DFT results

[r²SCAN+rVV10] Li10MgSn6F36 (lithium magnesium tin fluoride) [#149]: density = 2.94 g/cm³, energy above competing phases = 76 meV/atom, cohesive energy = 4.32 eV/atom
[hybrid DFT (HSE06)] Cr1 Li1 Se1 Te1 [#160]: calculated least direct gap = 1.81 eV
[DFT (r2SCAN)] Na-Hg compound Na2Hg [#191]: magnetic moment = 0.00 μB per atom
[DFT (r2SCAN)] SrEuTi2O5 [P4/mmm] (remark: the magnetic order is undecided): magnetic moment = 0.78 μB per atom
[DFT (r2SCAN)] Rh3H8 (rhodium hydride) [#221]: logarithmic mean energy of the phonons that couple in r2SCAN = 41.8 meV, London penetration depth without defects in r2SCAN = 69 nm, coherence length without defects in r2SCAN = 17 nm, spread of the superconducting gap over the Fermi surface in r2SCAN = 43 %, product of λ and the phonons' mean square energy in r2SCAN = 5261 meV²
[r²SCAN, from the Fermi surface] BaAg2Sb2 [I4/mmm]: mean plasma frequency = 3.47 eV
[hybrid DFT (HSE06)] Li2HgI4 (lithium mercury iodide) [#115]: calculated band gap = 2.73 eV
[r²SCAN+D4] LaBiO2Cl2 [P4/nmm]: density = 6.56 g/cm³, energy above competing phases = 35 meV/atom